Calculated properties

monoclinic CuMnP2S6 in #5 by r2SCAN+rVV10 => mean on site force constant (Cu) 46 N/m, mean on site force constant (Mn) 88 N/m, mean on site force constant (P) 367 N/m, mean on site force constant (S) 149 N/m
triclinic NH4FeBr3 in #1 by r2SCAN+U+rVV10 => mean on site force constant (N) 1028 N/m, mean on site force constant (H) 258 N/m, mean on site force constant (Fe) 83 N/m, mean on site force constant (Br) 57 N/m
Ca3Ir4Si4 in I-43m by r2SCAN => mean on site force constant (Ca) 78 N/m, mean on site force constant (Ir) 234 N/m, mean on site force constant (Si) 200 N/m
marcasite-type OsTe2 by r2SCAN => mean on site force constant (Os) 274 N/m, mean on site force constant (Te) 210 N/m
orthorhombic Na2CuAs in #63 by r2SCAN => mean on site force constant (Na) 32 N/m, mean on site force constant (Cu) 92 N/m, mean on site force constant (As) 114 N/m
monoclinic Y2ScAlO6 in #14 by r2SCAN => mean on site force constant (Y) 227 N/m, mean on site force constant (Sc) 311 N/m, mean on site force constant (Al) 289 N/m, mean on site force constant (O) 200 N/m
CaScAlSiO6 in P21/c by r2SCAN => mean on site force constant (Ca) 120 N/m, mean on site force constant (Sc) 292 N/m, mean on site force constant (Al) 460 N/m, mean on site force constant (Si) 722 N/m, mean on site force constant (O) 286 N/m
monoclinic ordered BaTe0.25Se0.25S0.5 in #10 by r2SCAN+rVV10 => mean on site force constant (Ba) 67 N/m, mean on site force constant (Te) 73 N/m, mean on site force constant (Se) 53 N/m, mean on site force constant (S) 55 N/m
tetragonal CdP2 in #98 by r2SCAN => mean on site force constant (Cd) 79 N/m, mean on site force constant (P) 186 N/m
orthorhombic BaY2Se4 in #62 by r2SCAN+rVV10 => mean on site force constant (Ba) 69 N/m, mean on site force constant (Y) 119 N/m, mean on site force constant (Se) 91 N/m
monoclinic MnCO3 in #13 by r2SCAN+U => mean on site force constant (Mn) 130 N/m, mean on site force constant (C) 896 N/m, mean on site force constant (O) 397 N/m
Ag3CrF7 in Cm by r2SCAN+U => mean on site force constant (Ag) 82 N/m, mean on site force constant (Cr) 431 N/m, mean on site force constant (F) 97 N/m
cubic MoZn7 in #225 by r2SCAN => mean on site force constant (Mo) 200 N/m, mean on site force constant (Zn) 80 N/m
hexagonal Fe3(BO3)F3 in #176 by r2SCAN+U => mean on site force constant (Fe) 177 N/m, mean on site force constant (B) 592 N/m, mean on site force constant (O) 304 N/m, mean on site force constant (F) 112 N/m
rhombohedral TlHoTe2 in #166 by r2SCAN+rVV10 => mean on site force constant (Tl) 25 N/m, mean on site force constant (Ho) 95 N/m, mean on site force constant (Te) 75 N/m
BaGe2P2 in P42mc by r2SCAN => mean on site force constant (Ba) 49 N/m, mean on site force constant (Ge) 183 N/m, mean on site force constant (P) 133 N/m
hexagonal NdNi2Al3 in #191 by r2SCAN => mean on site force constant (Nd) 121 N/m, mean on site force constant (Ni) 80 N/m, mean on site force constant (Al) 129 N/m
HfFe2Si2 in Pbcm by r2SCAN => mean on site force constant (Hf) 194 N/m, mean on site force constant (Fe) 176 N/m, mean on site force constant (Si) 196 N/m
GaAlVF6 in P312 by r2SCAN+U => mean on site force constant (Ga) 24 N/m, mean on site force constant (Al) 379 N/m, mean on site force constant (V) 254 N/m, mean on site force constant (F) 133 N/m
rhombohedral CsHf2(PO4)3 in #167 by r2SCAN => mean on site force constant (Cs) 49 N/m, mean on site force constant (Hf) 409 N/m, mean on site force constant (P) 1019 N/m, mean on site force constant (O) 353 N/m
rhombohedral Gd6OsO12 in #148 by r2SCAN => mean on site force constant (Gd) 220 N/m, mean on site force constant (Os) 618 N/m, mean on site force constant (O) 170 N/m
hexagonal ordered Ba1.5Sr1.5BiN in #194 by r2SCAN+rVV10 => mean on site force constant (Ba) 71 N/m, mean on site force constant (Sr) 64 N/m, mean on site force constant (Bi) 47 N/m, mean on site force constant (N) 84 N/m
tetragonal UFe4Al8 in #139 by r2SCAN => mean on site force constant (U) 161 N/m, mean on site force constant (Fe) 163 N/m, mean on site force constant (Al) 129 N/m
hexagonal YCuSi in #194 by r2SCAN => mean on site force constant (Y) 101 N/m, mean on site force constant (Cu) 105 N/m, mean on site force constant (Si) 134 N/m